PBE+D3(BJ) gives a two-dimensional structure of monoclinic ordered Hf0.75Ti0.25Se2 in C2/m, monoclinic (1 monolayer) (remark: doubtful: the cell's symmetry or starting geometry may have kept it from a lower structure) an average nearest-neighbor distance of 2.623 Å.

DFT (LDA) gives the (110) surface of chalcopyrite ZnSnP2 in I-42d, tetragonal (5.9 Å thick film) an average nearest-neighbor distance of 2.360 Å, a film thickness (nucleus to nucleus) of 4.375 Å and a closest atom–atom distance of 2.300 Å.